{"compound": "AlN(10-10) with coadsorbed NH2 and H, one on each first-layer Al and N atom, respectively", "system": "Cl atom (bonded to Al; accepting 3 H bonds from N; one of 2 alike) of intact adsorbed AlCl3, adsorbate coverage of 1.08 per nm²", "method": "HSE06 ΔSCF on r2SCAN+rVV10 geometries", "remark": "its lab check passed, but had no case like this", "Cl 2p3/2 BE (vs. E_vac of the adsorbate-free surface, one-point calibration to experiment) [eV]": 202.12}
{"compound": "self-standing TiO2(010) film of 6 cationic layers derived from the bulk brookite structure", "system": "planes indexed using lattice constants 9.2, 5.4, 5.1 Å, after adsorption of 5 H2O on each face of the 47 Å² cell", "method": "r2SCAN+rVV10", "remark": "not checked against measurements", "surface stress along the 5.12 Å cell edge (tensile positive) [N/m]": -0.99, "transverse surface stress (90° to the 5.12 Å cell axis, tensile > 0) [N/m]": 0.76, "surface shear stress magnitude along the 5.12 Å cell vector [N/m]": 0.19}
{"compound": "Mo adatom on a free-standing 1H-MoS2 monolayer with two neighbouring V_S2 column vacancies, top and bottom S missing in each", "method": "RPBE on r2SCAN+rVV10 geometries", "remark": "the same calculation in r2SCAN+rVV10 missed its lab check", "saddle-point energy for passing through, measured from the free-atom limit [eV]": -2.59, "energy of the penetration transition state referenced to the adatom on the pristine sheet [eV]": -1.77}
{"compound": "amorphous oxide of In and Zn in the atomic ratio 5:1", "system": "O atom (bonded to 4 In; 2.32 Å from the defect) at an O vacancy (charge +2; the missing O was bonded to 4 In; nearest metals In at 1.8 Å, In at 2.4 Å, In at 2.9 Å, In at 3.0 Å and Zn at 3.2 Å)", "method": "r²SCAN", "remark": "such values missed their lab check; a learned potential made the glass", "¹⁷O quadrupole coupling C_Q (eQV_zz/h) [MHz]": -3.23, "asymmetry parameter η of the electric field gradient tensor": 0.33}
{"compound": "an O vacancy with added Cl near the interface of amorphous HfO2 on amorphous SiO2", "system": "1.2 Å into the amorphous HfO2 from interface 1", "method": "r²SCAN", "remark": "one site in one model; a nearby site is lower; a lower state of another sort isn't counted; a lower structure may be missing; includes a wider rearrangement of the stack; not checked against measurements", "binding energy of Cl relative to a free Cl atom (positive if bound), Fermi level at the VBM of amorphous HfO2 [eV]": 2.00, "chlorine binding energy (positive when bound, relative to the free atom) for a midgap Fermi level in amorphous HfO2 [eV]": 4.22}
{"compound": "amorphous In-Ga oxide (In:Ga = 2:1)", "system": "O atom (bonded to 3 In; 3.43 Å from the defect) at an O vacancy with one H 4.1 Å away (charge -1; as H on metal; the missing O was bonded to 1 In and 2 Ga; the metals nearest to the vacant site are In at 1.6 Å, In at 1.6 Å, In at 2.9 Å, In at 3.2 Å and Ga at 3.5 Å)", "method": "r²SCAN", "remark": "not checked against measurements; a learned potential made the glass; metals trap two of the electrons, and in HSE06 such forms are almost never as stable as charge +1; without the cell's charged background, about 0.2 eV higher per unit of positive charge; with the core hole its sign may differ", "O 1s binding energy shift in the initial-state approximation, relative to the O mean in the pristine film [eV]": -0.63, "initial-state oxygen 1s core-electron binding energy minus that of the same atom without the defect [eV]": -0.05}
{"compound": "reaction Al(N(CH3)2)2(Me-amd)* → Al(N(CH3)2)2* + Me-amd* on Al-terminated Ni2Al3(10-11)", "system": "Me-amd: N,N'-dimethylacetamidinate", "method": "optB88-vdW//rev-vdW-DF2", "remark": "the same calculation in rev-vdW-DF2 missed its lab check; the barrier may be far too high, as the path may not begin at the reactant's lowest pose; no saddle, as the path falls straight to the products", "ΔE_max of the proposed path vs. adsorbed reactant [eV]": 0.49, "E_max(proposed path) − E(gas-phase reactant) [eV]": -2.84}
{"compound": "diffusion of the pair of substitutional Cl and a vacancy on Si sites in bulk tetragonal MoSi2", "method": "r²SCAN", "remark": "this method missed its lab check", "energy barrier for migration [eV]": 1.52}